First-principles data

Q: What does r2SCAN give for F-43m BP with [Sn_B] = 2.7×10²¹ cm⁻³ (6.25% of B sites) (periodic array of neutral dopants, at the undoped r2SCAN lattice, no spin-orbit coupling) (remark: the same calculation in HSE06 missed its lab check)?
A: The electron effective mass from the plasma frequency is 0.448 m_e and the Drude plasma frequency is 2.87 eV.

Task: estimate the LAK on r²SCAN geometries result for α-Ga2O3 (R-3c) with 1.04 % of the O atoms substituted by H, i.e. 6.5×10²⁰ H per cm³ (periodic array of neutral dopants, at the undoped r2SCAN lattice, no spin-orbit coupling) (remark: the same calculation in HSE06 missed its lab check).
Answer: electron effective mass from the plasma frequency 0.417 m_e and Drude plasma frequency 1.46 eV

Q: What does LAK on r²SCAN geometries give for ZnO (P63mc) with Mo on 6.25% of the Zn sites (2.6×10²¹ cm⁻³) (periodic array of neutral dopants, at the undoped r2SCAN lattice, site symmetry m, no spin-orbit coupling) (remark: the same calculation in HSE06 missed its lab check; another form is close in energy, and other methods may prefer it)?
A: The electron effective mass from the plasma frequency is 0.691 m_e and the Drude plasma frequency is 2.30 eV.